Simulation summary

According to DFT-HSE06, the (101) surface plane of Li2CuO2 (lithium cuprate) (No. 71) (top layer Li, then O, from the bulk band edges) has an IP of 5.79 eV.

According to DFT-r2SCAN, the (0001) surface plane of CrScS3 (No. 148) (top layer Cr, then 3 S, from the bulk band edges) has an IP of 7.35 eV.

According to DFT-HSE06, the (110) surface plane of CoBaF5 (No. 19) (top layer a half layer of F, then F, F, 2 F and BaCoF2, from the bulk band edges) has an IP of 9.73 eV.

At the DFT-HSE06 level, the (110) surface plane of Be2Ge2As3P (No. 5) (top layer a half layer of As, then Be, from the bulk band edges) shows an IP of 5.01 eV.

At the DFT-HSE06 level, the (100) surface plane of CO2 (carbon dioxide) (No. 136) (top layer O, then C, from the bulk band edges) shows an IP of 10.11 eV.

At the DFT-HSE06 level, the (111) surface plane of VNa5O5 (No. 57) (top layer a half layer of Na4O2, then 2 Na, from the bulk band edges) shows an IP of 4.22 eV.

At the DFT-r2SCAN level, the (111) surface plane of La3Si6N11 (No. 100) (top layer a half layer of N, then 2 La, from the bulk band edges) shows an IP of 4.35 eV.

According to r2SCAN+rVV10, the (0001) surface plane of SnGeO3 (No. 148) (top layer Sn, then 3 O, from the bulk band edges) has an IP of 4.93 eV.

According to DFT-r2SCAN, the (101) surface plane of Ba2Si (dibarium silicide) (No. 62) (top layer Ba, then Si, from the bulk band edges) has an IP of 2.25 eV.

At the DFT-r2SCAN level, the (101) surface plane of zircon-type yttrium phosphate (top layer Y, then 2 O, from the bulk band edges) shows an IP of 5.52 eV.

As measured, AgCl (Fm-3m) has an ionisation energy of 7.55 eV (UPS). According to DFT-r2SCAN, the (110) surface of rock-salt AgCl (Fm-3m) (ending in AgCl over AgCl, from the bulk band edges) has an IP of 6.47 eV.

According to DFT-HSE06, the (01-12) surface plane of alpha-boron suboxide (top layer B, then 2 B, from the bulk band edges) has an IP of 6.20 eV.